Computed values

Compound, Space group, System, Theory, Mean density of states in a window of roughly ±0.2 eV centred on EF [states/eV per atom], Fermi-surface average of vF [10⁵ m/s], Spin polarisation of the electronic states near the Fermi level [%], Maximum atom-resolved spin moment [μB], E_strain [meV atom⁻¹], Direction-averaged in-plane stress σip (positive for tension) [GPa]
TiTe3, P4/mmm, +1% biaxial strain in the (110) plane, DFT (r2SCAN), 0.498, 7.714, 47.58, 1.645, 2.499, 1.361